Calculated properties

At the LAK on r2SCAN geometries level, an In atom (bonded to 4 O and 1 H; to 5 O without the defect; 1.97 Å from the defect) at an O vacancy holding two H (charge +2; as one H on metal and a hydroxyl; the missing O was bonded to 2 In and 1 Ga; nearest metals Ga at 1.7 Å, In at 2.0 Å, In at 2.4 Å, Ga at 3.3 Å and Zn at 3.8 Å) in amorphous InGaZnO4 of low density (4.75 g/cm³) (remark: such values missed their lab check, which had only other elements; a learned potential made the glass) shows a ¹¹⁵In nuclear quadrupole coupling constant (C_Q) of -81 MHz.